Simulation summary

| crystal | space group | system | method | remark | result |
|---|---|---|---|---|---|
| VB3 | R-3m | - | HISS | - | density of states within about 0.4 eV of the Fermi energy 0.130 states/eV per atom |
| orthorhombic Sc3In5 | Cmmm, No. 65 | - | PBEsol | - | density of states within about 0.4 eV of the Fermi energy 0.631 states/eV per atom |
| monoclinic Pt4PdNi3Ge8 | Cm, No. 8 | - | SOGGA | - | density of states within about 0.4 eV of the Fermi energy 0.305 states/eV per atom |
| orthorhombic LaIrIn4 | Pmma, No. 51 | neutral V_{La} defect, 24-atom cell | optB88-vdW | doubtful: the average over energy may be far from the value at the Fermi level itself, and can even change the other way | density of states within about 0.4 eV of the Fermi energy 0.321 states/eV per atom |
| tetragonal Ta4CuGa | I422, No. 97 | - | r2SCAN+SOC | - | density of states within about 0.4 eV of the Fermi energy 0.656 states/eV per atom |
| tetragonal TaRu3IrCo3 | P-4m2, No. 115 | - | r2SCAN | - | density of states within about 0.4 eV of the Fermi energy 1.101 states/eV per atom |
| Hf2Ta3NbC6 | P-1 | - | MS-B86bl | - | density of states within about 0.4 eV of the Fermi energy 0.280 states/eV per atom |
| Bi2O2Te | I4/mmm | Cl substituting for Te, 1 in 5 | PBEsol | - | density of states within about 0.4 eV of the Fermi energy 0.131 states/eV per atom |
| HfCrAl6 | P4/mmm | neutral Cr vacancy, 32-atom cell | r2SCAN | - | density of states within about 0.4 eV of the Fermi energy 0.298 states/eV per atom; spin polarization ratio near the Fermi energy -18.54 %; total magnetization of the cell 5.452 μ_B; largest local spin magnetic moment μ_spin 2.755 μ_B |
| Y4PSe2S | P2/m | Sb substituting for P, 1 in 4 | HSE06 | - | density of states within about 0.4 eV of the Fermi energy 0.325 states/eV per atom |
| orthorhombic DyY2PdIn5 | Amm2, No. 38 | - | HSE06 | - | density of states within about 0.4 eV of the Fermi energy 0.251 states/eV per atom; spin polarization ratio near the Fermi energy 2.54 %; largest local spin magnetic moment μ_spin 5.100 μ_B |
| orthorhombic ZrNiB4 | Cmmm, No. 65 | Pt_{Ni} defect, 1 in 4 | HSE06 | - | density of states within about 0.4 eV of the Fermi energy 0.215 states/eV per atom |
| Ti4NiAg | P4/mmm | - | r2SCAN+rVV10 | - | density of states within about 0.4 eV of the Fermi energy 0.698 states/eV per atom |
| tetragonal Ca2Cu4ZnGe3 | P-4m2, No. 115 | - | vdW-DF2 | - | density of states within about 0.4 eV of the Fermi energy 0.404 states/eV per atom |
| trigonal titanium diboride | P-3m1, No. 164 | Zr_{Ti} defect, 1 in 18 | r2SCAN | - | density of states within about 0.4 eV of the Fermi energy 0.130 states/eV per atom |
| orthorhombic AuAg14Zn | Amm2, No. 38 | - | LDA | - | density of states within about 0.4 eV of the Fermi energy 0.252 states/eV per atom |